At the DFT-r2SCAN level, an O atom (bonded to 2 In and 1 Ga; 2.83 Å from the defect) at an O vacancy (charge +2; the missing O was bonded to 3 Ga; nearest metals Ga at 1.9 Å, Ga at 2.1 Å, Ga at 2.4 Å, Ga at 3.1 Å and In at 3.3 Å) in amorphous ternary oxide containing indium and gallium in a mole ratio of 1 to 2 (remark: not checked against measurements; a learned potential made the glass; without the cell's charged background, about 0.2 eV higher per unit of positive charge; with the core hole its sign may differ) shows an O 1s BE shift (initial state only) vs. mean O BE of the defect-free film of 0.15 eV and an O 1s BE shift (initial state only, same atom, defective minus pristine) of -0.12 eV. At the PBEsol on HSE06 geometries level, the point defect Cr_Sn in rutile tin dioxide (charge 0, spin 1, about D2h symmetry, nucleus: Sn with 6 O at 2.05 to 2.08 Å, 3.16 Å from the atom with the most spin, mean of 2 alike) (remark: the isotropic part lacks core polarization) shows a ¹¹⁹Sn isotropic hyperfine parameter of -317 MHz and an axial component b of the tin-119 hyperfine tensor (A∥ = A_iso + 2b) of -4.55 MHz. At the rev-vdW-DF2//r²SCAN+rVV10 level, the etch step *GaCl2 + Cl2(g) → *GaCl2-Cl + Cl (on 1 P), where Cl is shared with Ga (Cl2 splitting its Cl-Cl bond; once the site has reacted with 2 Cl2) on clean (110) facet of GaP (1.25 nm² cell) (remark: not checked against measurements; a barrierless path may exist; a higher saddle may lie on the way; a lower path may exist; the molecule first splits at other atoms; the saddle covers only a later part of the step; the saddle covers only part of the step) shows a reverse barrier height of 0.03 eV. According to DFT-HSE06, a Si dangling bond (backed by two Si and one O) with added O near the interface of HfO2/SiO2 on Si(001) (0.5 Å into the Si from interface 4, the lower (001) face of Si against SiO2) (remark: one site in one model) has a M_tot (spin) for charge state 0 of 1 μ_B, a d_min of the O atom (bond to Si, q = 0) of 1.536 Å, an intrinsic atomic orbital (IAO) partial charge of O in charge state 0 of -0.90 e and a Hirshfeld spin on the main spin-bearing atom, O, q = 0 of 0.14 μ_B. At the DFT-r2SCAN level, the point defect Ga_In in ordered In0.25Al0.75P (space group P-43m) (an ordered alloy) shows a QTAIM charge of the Ga atom with the defect in the 0 charge state of 0.92 e. At the RPBE ΔSCF on r²SCAN+rVV10 geometries level, a C atom (in C4H12N2Ti; bonded to 3 H and N; C-N 1.45 Å) of the adsorbed product of the step Ti(NMe2)3* → Ti(NMe2)2* + NMe2* (earlier: Ti(NMe2)4 dissociates at its bond to NMe2) on bare Cu(111) (coverage 1.14 per nm²) (remark: not checked against measurements; the product may have lower forms) shows a core-level C 1s binding-energy shift (relative to C bonded to 3 H and N in gaseous Ti(NMe2)4, a mean over 8 such atoms, after adding the adsorbate-free surface's work function) of -0.20 eV. At the rev-vdW-DF2 level, an ordered monolayer of the amine C12H27N (R-NH2 → RNH2*, R = dodecyl) on bare β-Ga2O3(010) (4.37 molecules per nm², 3 per cell) (remark: not checked against measurements; the uncoated surface has a lower, rebuilt form; includes a rearrangement of the surface) shows a monolayer formation energy per molecule from the uncoated substrate and the vapor (negative values favorable) of -2.48 eV and an areal reaction energy ΔE/A (uncoated surface and gas as reference, ΔE < 0 favorable) of -10.8 eV/nm². At the DFT-HSE06 level, Zr_Hf-O_i in monoclinic hafnia (charge -1, spin 1/2, about C1 symmetry, nucleus: Zr with 8 O at 2.06 to 2.38 Å, part of the defect, 2.35 Å from the atom with the most spin) (remark: this charge is never the stable one; the isotropic part lacks core polarization) shows a Zr-91 spin-dipolar hyperfine constant A_dip (A∥ = A_iso + 2A_dip) of -0.43 MHz.